Formula	Symmetry	Case	Functional	Remark	Surface energy [J/m2]
Sn2Te5	C2/m	(100) facet, film thickness 17.5 Å	HISS	doubtful: it includes the strain energy of another functional's geometry	0.06
SrIr2CuGa4	R-3m	(11-20) facet, film thickness 10.6 Å	PBEsol	-	1.13